We ran HSE on Co on Ga's site in β-Ga2O3 in C2/m (on the 4i site with 6 O neighbours at a mean 2.00 Å) and found that its r_min(Co–O), charge state q = +1 is 1.83 angstrom, its off-center displacement of Co (charge state +1) is 0.06 angstrom, its r_min(Co–O), charge state q = 0 is 1.92 angstrom, its off-center displacement of Co (charge state 0) is 0.09 angstrom, its r_min(Co–O), charge state q = -1 is 2.00 angstrom and its off-center displacement of Co (charge state -1) is 0.01 angstrom. We ran HSE on a cobalt-on-zirconium substitution (Co_Zr) in ordered Hf0.5Zr0.5O2 in P-1, No. 2 (atomically ordered alloy) and found that its r_min(Co–O), charge state q = -2 is 2.06 angstrom and its off-center displacement of Co (charge state -2) is 0.08 angstrom.